Calculated properties

[optB88-vdW//rev-vdW-DF2] Al(CH2CHCH2)(CH3)2* dissociation to Al(CH2CHCH2)(CH3)* + CH3* on NiAl(100)-Al (remark: this method puts whole depositions too far uphill): energy change of the surface reaction, each species adsorbed on its own = -0.36 eV
[r2SCAN with half a core hole] a-InGaZnO4 (cooling rate 3 K/ps), O atom (of a hydroxyl; neighbours Ga at 1.84 Å (which has 4 O), In at 2.12 Å (5 O); H at 1.004 Å; 1.0 Å from the defect) at interstitial H (charge +1; as a hydroxyl; nearest metals Ga at 2.4 Å, In at 2.6 Å, Zn at 2.7 Å, Zn at 2.7 Å and Ga at 2.9 Å) (remark: such values missed their lab check; a learned potential made the glass): O K-edge onset energy relative to that of the same atom in the defect-free cell = 2.69 eV, centre-of-gravity shift of the O K-edge absorption spectrum with respect to the same atom in the defect-free cell = 1.86 eV
[HSE06-D3(BJ)//r2SCAN+rVV10] exposed (100) plane of delta-phase ZnCl2, reaction Zn(tfac)* + Cl* → Zn vacancy + ZnCl(tfac)(g) (tfac = trifluoroacetylacetonate) at a top Zn atom (originally bonded to 4 Cl), 1.82 nm² surface cell (remark: not checked against measurements): E_des of the etch product = 2.24 eV
[r2SCAN meta-GGA] CoSi2 (Fm-3m, #225), V_Co–He complex, He coordinated by 8 Si and 5 Co (remark: rough, from a coarse k-mesh): relaxation volume = 0.7 Å³
[ωB97M-V/SMD//B3LYP-D4] the third transition state in the aqueous cleavage of the Si-N bond of Si(NHSiH3)(OH)2-NHSiH3 (a cluster model of silicon nitride) by HF2⁻ with NH4⁺, 3 further explicit waters, etchant at 1 mol/L, its parts already together, associative path; at this point: Si-N breaks: Wiberg bond index (WBI) for the Si-N bond to the departing group = 0.25, q_IAO(central Si) = 1.87 e, partial charge on the leaving nitrogen from intrinsic atomic orbital analysis = -0.97 e
[HSE06+rVV10 on r2SCAN+rVV10 geometries] one Nb atom on free-standing monolayer InSe with one Se vacancy in the upper face (remark: not checked against measurements; the highest hop lies on one face, not in the crossing; assumes that the spin changes freely): trans-sheet penetration energy barrier measured from the deepest adsorption or binding site = 2.08 eV
[RPBE//r2SCAN+rVV10] hydroxylated wurtzite ZnO(0001) with 5.6 bridging OH/nm², reaction OH* + NH3 → NH2* + H2O (surface group's replacement), 1.08 nm² surface cell (remark: not checked against measurements; the polar slab has an unscreened field; the product isn't quite the equation's): forward reaction barrier from the adsorbed state = 0.42 eV, ΔE_TS with reactants at infinite separation as reference = -0.29 eV, reverse reaction barrier relative to the adsorbed product state = 0.00 eV, energetic span of the reaction path, desorption included (largest rise from any state to a later one) = 1.07 eV
[transition-state theory on ωB97M-V//r2SCAN+rVV10] hydroxylated bixbyite In2O3(111) with 3.4 bridging OH/nm², reaction O-H* + SnBr4 → O-SnBr3* + HBr (first ligand exchange), 1.78 nm² surface cell (remark: r2SCAN+rVV10 missed its lab check on barriers; a lower path may exist; the products lie above the transition state; the saddle may be that of another motion): decadic logarithm of the kinetic constant in 1/s for an intermediate crossing the barrier at 100 °C = -11.4, decadic logarithm of the kinetic constant in 1/s for an intermediate crossing the barrier at 200 °C = -6.2, decadic logarithm of the kinetic constant in 1/s for an intermediate crossing the barrier at 300 °C = -2.7, decadic logarithm of the kinetic constant in 1/s for an intermediate crossing the barrier at 400 °C = -0.3
[DFT-LDA] bilayer of PtSSe (S-Pt-Se from the bottom) sliding from AbC AcB to AbC BaC stacking, anion positions in capital letters, lowest atomic plane first (remark: not checked against measurements; the LDA lacks long-range dispersion): interlayer binding energy in AbC BaC stacking = 16.90 meV/Å²
[r2SCAN meta-GGA] amorphous In-Zn oxide (In:Zn = 1:3), O atom (bonded to 1 In and 3 Zn; 2.92 Å from the defect) at interstitial H (charge +1; as a hydroxyl; nearest metals Zn at 2.2 Å, Zn at 2.3 Å, Zn at 2.5 Å, Zn at 2.7 Å and Zn at 2.7 Å) (remark: not checked against measurements; a learned potential made the glass; without the cell's charged background, about 0.2 eV higher per unit of positive charge; with the core hole its sign may differ): initial-state O 1s core-level shift (CLS) from the mean O binding energy in the defect-free film = 0.32 eV, ΔE_B(O 1s, initial state) with respect to the same site in the defect-free cell = 0.17 eV
[r2SCAN meta-GGA] anatase TiO2 (I41/amd, #141), Ti monovacancy (V_Ti), total magnetization (μB): 2 for q = 0, 1 for q = -1, metastable minimum for q = 0 (remark: one charge is never the lowest (negative U); one vibration describes it poorly; from an extrapolated curve; such values missed their lab check): Huang–Rhys S of the final charge state 0 after a vertical transition at the geometry of charge state -1 = 43
[r2SCAN on HSE06 geometries] monoclinic ZrO2 (P21/c, #14), N–N defect pair (N_O–N_O), charge +2, spin 1, on the O site with 3 Zr at a mean 2.09 Å and the O site with 3 Zr at a mean 2.09 Å, about C1 symmetry, nucleus: Zr with 6 O at 2.08 to 2.26 Å and 1 N at 2.29 Å, 3.04 Å from the atom with the most spin (remark: the ground state is unsure): quadrupole interaction constant eQV_zz/h for zirconium-91 = -31.1 MHz, atomic spin population (Voronoi partitioning) = 0.039 electrons
[DD-RSH-CAM] inverse spinel Zn2SnO4 (P4122, #91), Cu at an interstitial site (Cu_i): r_min(Cu–O), charge state q = +3 = 1.93 Å, r_min(Cu–O), charge state q = +2 = 1.94 Å, r_min(Cu–O), charge state q = +1 = 1.82 Å
[r2SCAN meta-GGA] oxygen interstitial near the heterointerface of an amorphous HfO2 film on amorphous In3GaZn2O8, 4.3 Å into the amorphous In3GaZn2O8 from interface 2, bonded to 2 In + 2 Zn at charge +2, bonded to 3 In + 1 Zn at charge -2, Fermi level at the VBM of amorphous In3GaZn2O8, against O2 molecules (remark: one site in one model; the defect moves or rebonds away from this site; not checked against measurements): ΔE_f, charge state +1 = 0.53 eV
[PBEsol on HSE06 geometries] α-Al2O3, Zn–La defect pair (Zn_Al–La_Al), charge 0, spin 1/2, about C1 symmetry, nucleus: Al with 6 O at 1.85 to 1.98 Å, 1.85 Å from the atom with the most spin: atomic spin population (Voronoi partitioning) = -0.004 electrons
[ωB97M-V//ωB97X-D3(BJ)] gas-phase dissociative electron attachment e⁻ + GaCl2(iPr-amd) → GaCl2⁻ + iPr-amd, iPr-amd: N,N'-diisopropylacetamidinato (remark: not checked against measurements): 0 K thermochemical threshold energy = 1.16 eV
[r2SCAN meta-GGA] N on O's site with added H near the interface of amorphous HfO2 on amorphous InGa3Zn2O8, 0.6 Å into the amorphous InGa3Zn2O8 from interface 1 (remark: one site in one model; not checked against measurements): binding energy E_b referenced to an isolated H atom, positive for a bound state, with the defect charge unchanged at 0 = 4.57 eV
[ωB97M-V//r2SCAN+rVV10 with a CCSD(T) cluster correction] α-cristobalite SiO2(101) with 4.9 single silanols per nm², etch step (*NH)2(*O)SiF + HF(g) + NH3(g) → (*NH)(*O)SiF2···*NH2 + NH3(g) (HF adding across the Si-N back bond, with NH3 as the proton's relay; NH in place of two of the site's O neighbours), 1.63 nm² cell (remark: r2SCAN+rVV10 missed its lab check on barriers; a higher saddle may lie on the way; the saddle covers only a later part of the step; the saddle covers only part of the step): activation energy of the reverse reaction, measured from the adsorbed products = 0.24 eV
[r2SCAN meta-GGA] amorphous oxide with a metal composition of In:Ga:Zn = 3:1:2, O atom (bonded to 3 In and 1 Zn; 3.06 Å from the defect) at interstitial H (charge -1; as H on metal; nearest metals Zn at 1.7 Å, In at 1.8 Å, In at 2.8 Å, In at 2.8 Å and Ga at 3.4 Å) (remark: not checked against measurements; a learned potential made the glass; usually not the lowest form at this charge; without the cell's charged background, about 0.2 eV higher per unit of positive charge; with the core hole its sign may differ): initial-state O 1s core-level shift (CLS) from the mean O binding energy in the defect-free film = -0.22 eV, ΔE_B(O 1s, initial state) with respect to the same site in the defect-free cell = -0.03 eV
[r2SCAN+rVV10 with HSE06 band edges] rhombohedral Bi2Se3, Mo at an interstitial site (Mo_i) (remark: a lower state may be missing; a further charge may be stable; this method missed its lab check): q_max (stable charge states) = 3 e, lowest stable charge state = 2 e
[HSE06-D3(BJ)//r2SCAN+rVV10] Cu2O(111) (clean surface), etch step Cl2(g) → 2 Cl (each on 1 Cu), with the surface's Cu-Cu formed, and Cu-Cu and Cu-Cu parted (Cl2 breaking its Cl-Cl bond), 1.24 nm² surface cell (remark: the surface is metastable, as it has a lower form): theoretical HOMO–LUMO gap of the thin slab before the step, including surface states = 2.05 eV, E_HOMO (slab, before reaction, vs. vacuum) = -5.84 eV, vacuum-referenced lowest unoccupied eigenvalue of the slab prior to the step = -3.79 eV
[PBEsol on HSE06 geometries] HfO2 (Pca21, #29), Si–Mg defect pair (Si_Hf–Mg_Hf), spin-1/2 center with charge -1 and roughly C1 symmetry (remark: this charge is never the stable one; the electron may be partly the host's own): spin population summed over all Hf atoms = -0.01 electrons, spin population summed over all Mg atoms = 0.00 electrons, spin population summed over all O atoms = 1.01 electrons, spin population summed over all Si atoms = -0.01 electrons
[binary-encounter-Bethe (BEB) theory on G0W0 levels//ωB97X-D3(BJ)] gaseous IrF2Cl2, name: dichlorodifluoroiridium (remark: not checked against measurements): maximum of the total ionization cross section σ_ion(E) for electron collisions = 14.0 Å², electron energy at the ionization cross section maximum = 84 eV
[r2SCAN meta-GGA] Ge (Fd-3m, #227), Pd interstitial at the 90° Shockley partial dislocation, Burgers vector 1/6⟨112⟩, line along ⟨110⟩, glide plane (111), core structure: glide set, with the double-period reconstruction, one defect per 16.1 Å of line (remark: this method missed its lab check in Si): binding energy to the dislocation (positive = attractive) at a Fermi level 0.02 eV above the VBM = 0.87 eV, binding energy to the dislocation (positive = attractive) at a Fermi level 0.24 eV above the VBM = 0.87 eV
[harmonic transition-state theory on rev-vdW-DF2] the reaction SiH3CH3* → CH3* + SiH3* on Si-terminated TaSi2(10-12) precovered with 15.7 F per nm², 1.53 nm² cell (remark: this method missed its lab check on clean surfaces' barriers; the surface itself rearranges; the layer rearranges into a lower form than its reference; the layer has a lower arrangement that the search missed; the barrier may be too high, as the path starts above the reactants' lowest state; counts from the reactant's rearranged layer; the top may be too high, as its layer is in a higher form than the reactant's; the search may have missed a lower arrangement of the layer; may include a further rebuilding of the surface): log10 of the forward rate coefficient in s⁻¹ at 200 °C = -5.6, log10 of the forward rate coefficient in s⁻¹ at 300 °C = -2.5, log10 of the forward rate coefficient in s⁻¹ at 400 °C = -0.4
[r2SCAN meta-GGA] C_i near the interface of nitrided SiO2 with polar-face 4H-SiC, 5.6 Å into the amorphous SiO2 from interface 1, the Si face, (0001), of 4H-SiC against nitrided SiO2, bonded to 1 O + 1 Si at charge +2, bonded to 1 O + 2 Si at charge -1 (remark: one site in one model; shallow levels aren't counted; includes a wider rearrangement of the stack): charge state stable throughout the bandgap of 4H-SiC = 0.00 e
[r2SCAN meta-GGA] MgO (Fm-3m, #225), Ge at the Mg position (Ge_Mg), total magnetic moment 1 μB for q = +1 and 0 μB for q = 0 (remark: one charge is never the lowest (negative U); such values missed their lab check): full width at half maximum of the emission band at 0 K for electron capture at charge +1 = 0.80 eV, 0 K emission peak width (FWHM) for capture of a VBM hole by the 0 charge state = 0.73 eV
[r2SCAN+rVV10] otherwise H-covered Al0.5Ga0.5N(0001), reaction NH2* + H* → NH3(g) (recombinative desorption) at two neighbouring top atoms (Ga-NH2 and Ga-H), one top atom in four left bare, the rest capped with H, 1.02 nm² cell (remark: one random arrangement of the alloy; the surface rearranged as it relaxed): zero-point correction to the activation barrier (from the start of the path) = -0.10 eV
[rev-vdW-DF2] reaction Hf(NH3)Cp2Cl* → Hf(NH2)Cp2Cl* + H* on Hf/N-terminated HfN(100) (remark: this method puts whole depositions too far uphill): energy change of the surface reaction, each species adsorbed on its own = -2.41 eV
[r2SCAN ΔSCF on HSE06 geometries] amorphous InGa3Zn2O8 capped with amorphous Al2O3, O atom (bonded to 2 Al at 1.78 to 1.94 Å, 1 Zn at 1.99 Å and 1 Ga at 2.29 Å; 0.5 Å into the amorphous Al2O3 from the interface) in a stack (remark: atoms' shifts narrowly missed their lab check; one small model of the interface): O 1s core-electron binding energy shift (ΔCEBE), with the a-Al2O3 interior average set to zero = 0.07 eV
[PBEsol ΔSCF on r2SCAN+rVV10 geometries] diamond(111) with a full monolayer of H, one on each top C, surface C atom (bonded to 3 C, and to Si of the adsorbate; 0.1 Å above the adsorbate-free surface's top heavy atom) beside the adsorbed product of the step C-H* + SiMe3(NMe2) → C-SiMe3* + HNMe2, at a coverage of 1.14/nm² (remark: its lab check passed, but had no case like this; the product may have lower forms): E_B(C 1s) (adsorbate-free surface E_vac = 0, calibrated to one experimental line) = 288.31 eV, C 1s chemical shift referenced to the substrate's own C 1s line = -0.07 eV
[LAK on r2SCAN geometries] amorphous oxide with a metal composition of In:Ga:Zn = 1:1:4, O atom (bonded to 1 In, 1 Ga and 1 Zn; to 1 In, 2 Ga and 1 Zn without the defect; 2.95 Å from the defect) at interstitial H (charge +1; as a hydroxyl; nearest metals Zn at 2.4 Å, Ga at 2.4 Å, Zn at 2.6 Å, In at 2.7 Å and Ga at 3.3 Å) (remark: such values missed their lab check; a learned potential made the glass; includes a lasting rearrangement of the glass): ¹⁷O C_Q = 4.14 MHz